Simulation summary

## monoclinic W5S6Se4 in Cm
PBE+D3(BJ) results
formation energy: -0.79 eV per atom

## ScSb3STe5 in R3m
PBE+D3(BJ) results
formation energy: -0.40 eV per atom

## trigonal Cu2CdHfO4 (copper cadmium hafnium oxide) in P-3m1
MACE-MPA-0 (machine-learned potential) results
formation energy: -1.57 eV per atom

## CuPt-ordered Ga2PAs
DFT-PBEsol results
formation energy: -0.34 eV per atom

## InGaSe2 in P-6m2
DFT (LDA) results
formation energy: -0.50 eV per atom